Calculated properties

## TaGa2SbO8 (space group Cmmm, orthorhombic)
r²SCAN0 results
calculated band gap: 4.58 eV

## Sn4TiZr4Sc (space group P4/m, tetragonal)
HISS+SOC results
calculated band gap: 0.00 eV

## Al2In2ScN5 (space group R3m, rhombohedral), on the lattice of ScIn2Ga2N5
HSE06 results
calculated band gap: 1.81 eV

## AlSc2YC (space group P4/mmm, tetragonal)
LDA results
calculated band gap: 0.00 eV

## AlCsSe2 (space group C2/c, monoclinic)
GGA-PBEsol results
calculated band gap: 2.78 eV

## Cd2Zn2SSeTe2 (space group Amm2, orthorhombic), -2.4% biaxial strain in the (001) plane
PBEsol+D3(BJ) results
calculated band gap: 0.55 eV

## Al8Cu3Ru (space group C222, orthorhombic)
LDA results
calculated band gap: 0.00 eV

## RhFeSrAs2 (space group F222, orthorhombic), F222 order
HISS results
calculated band gap: 0.00 eV

## CO2 (space group Pnma), at 3 GPa
DD-RSH-CAM results
calculated band gap: 12.17 eV

## SnCl2F (space group I4/mmm, tetragonal)
B1WC results
calculated band gap: 2.34 eV

## La2MgCaO5 (space group Immm, orthorhombic)
HSE06 results
calculated band gap: 4.20 eV

## AlSc3N4 (space group C2/m, monoclinic)
r²SCAN results
calculated band gap: 0.70 eV